Q: What does r²SCAN+rVV10 give for a surface O atom (bonded to 3 Al, and to Zn of the adsorbate; 0.1 Å below the adsorbate-free surface's top heavy atom; one of 2 alike) beside reacted ZnMe2 (split into CH3Zn (on O) and CH3 (on Al)) on bare α-Al2O3(0001) (coverage 0.73 per nm²) (remark: other products may be lower)?
A: The shortest bond length O-Al is 1.83 Å, the longest bond length O-Al is 1.97 Å and the bond length O-Zn (to the adsorbate) is 2.01 Å.